Computed values

rev-vdW-DF2 gives the transfer of one N(CH3)2 ligand from adsorbed Ti(N(CH3)2)(NH2) onto the N/Ti-terminated TiN(100) surface to leave adsorbed Ti(NH2) a Ti-N distance in the transition state (breaking bond) of 3.61 Å, a magnitude of the transition state's imaginary frequency (rigid slab) of 16 cm-1, a net Bader charge on the adsorbate in the transition state of -0.30 e and a zero-point correction to the forward barrier of -0.04 eV.
rev-vdW-DF2 predicts that the reaction Ti(CH3NCH2)(N(CH3)2)* → Ti(N(CH3)2)* + CH3NCH2* on Si/Ti-terminated C54-TiSi2(131) (axes a < b < c) (remark: the barrier may be too low, as DFT didn't follow the whole path) has a Ti-N distance in the transition state (breaking bond) of 2.77 Å, a magnitude of the transition state's imaginary frequency (rigid slab) of 80 cm-1, a net Bader charge on the adsorbate in the transition state of -0.38 e and a zero-point correction to the forward barrier of -0.05 eV.